Simulation summary

- monoclinic Mo2SbS2 (space group P21/m, monoclinic): PBE avg. distance from Mo to its 3 NNs 2.371 Å